Simulation summary

Task: estimate the r2SCAN+rVV10 result for InAuSb (P3m1).
Answer: electrons per atom (filled shells, Au 5d) 9.6, band centre from the Fermi level (filled shells, Au 5d) -4.94 eV, electrons per atom (filled shells, In 5s) 1.4, band centre from the Fermi level (filled shells, In 5s) -5.02 eV, electrons per atom (filled shells, In 5p) 1.9 and electrons per atom (filled shells, Sb 5s) 1.7

Task: estimate the r2SCAN+rVV10 result for InMnBa₂Te₅ (Cmc2₁).
Answer: states at Fermi level with spin-orbit coupling 0.27 per eV per atom